DFT results

[B2GP-PLYP-D3(BJ)//ωB97X-D3(BJ)] electron attachment to an isolated AsH2(NCO) molecule with dissociation into neutral AsH2 and the NCO⁻ anion (remark: not checked against measurements): thermochemical threshold energy at 0 K = -0.33 eV
[RPBE ΔSCF on r²SCAN+rVV10 geometries] Mo(110) with half a monolayer of O adsorbed at three-fold hollows in a (2×1) pattern, Cl atom (bonded to Al, and to Mo of the surface; one of 2 alike) of intact adsorbed AlCl3, coverage 0.89 × 10¹⁴ cm⁻² (remark: its lab check passed, but had no case like this; at best metastable, as a reacted form is lower): core-level Cl 2p3/2 binding energy (from the Fermi level, calibrated to one measured line) = 199.20 eV
[r²SCAN+rVV10] H2 adsorbed on amorphous HfO2 with 6.7 OH per nm², coverage 0.84 per nm², intact (remark: one small patch, and a learned potential made the glass): net Bader charge on the adsorbate = 0.00 e, vacuum level shift on adsorption = -0.03 eV
[r²SCAN] 4H-SiC, point defect Sn(i), lowest-energy state along the hop path (remark: a rival form or path lies close; not checked against measurements): lowest principal value of the elastic dipole (positive if it expands the crystal) (charge +2, Fermi level at the valence band top) = 25.5 eV, middle principal value of the elastic dipole (positive if it expands the crystal) (charge +2, Fermi level at the valence band top) = 31.4 eV, highest principal value of the elastic dipole (positive if it expands the crystal) (charge +2, Fermi level at the valence band top) = 33.1 eV
[rev-vdW-DF2] an adlayer of atomic N on Si-terminated C49-TiSi2(021) (axes a < c < b), 1.36 nm² cell (remark: not checked against measurements; the surface itself rearranges; lies above a mixture of thinner and denser layers in rev-vdW-DF2; may be far too high, as forms that rebuild the surface were set aside): mean formation energy per adsorbate (11.8 per nm², against N2(g)) = -0.89 eV, mean formation energy per adsorbate (14.7 per nm², against N2(g)) = -0.91 eV
[rev-vdW-DF2] interstitial F in the Ir(111) subsurface, F areal density 1.7 nm⁻², energetically preferred site between 2.15 and 4.3 Å deep (remark: this method missed its lab check on pure metals): absorption energy (F taken from gaseous HF minus ½ H2, negative if exothermic) = 6.62 eV, energy relative to F on the surface = 6.41 eV
[HISS] an interstitial O2 molecule in amorphous In-Ga-Zn oxide (In:Ga:Zn = 10:1:1), at a site beside a void where it rests at charge 0 as a triplet O2 molecule, with O bonded to no metal, and O bonded to In at 2.43 Å, Fermi level at the conduction band minimum, against O2 gas (remark: a learned potential made the glass; not checked against measurements, and a related check on crystals missed; without dispersion; one site in one model): formation energy (charge 0) = 1.69 eV, formation energy (charge -1) = 0.56 eV, formation energy (charge -2) = -0.22 eV
[TASK] H interstitial near the amorphous Al2O3/amorphous InGaZn4O7 interface, amorphous InGaZn4O7 layer, 3.9 Å away from interface 2, bonded to 1 oxygen when the charge is +1, and to 1 indium and 1 zinc when it is -1 (remark: one site in one model; one charge is only metastable; includes a wider rearrangement of the stack; its depth differs with its charge; the same calculation in HSE06 missed its lab check): transition level above valence band of amorphous InGaZn4O7 (+1/0) = 4.01 eV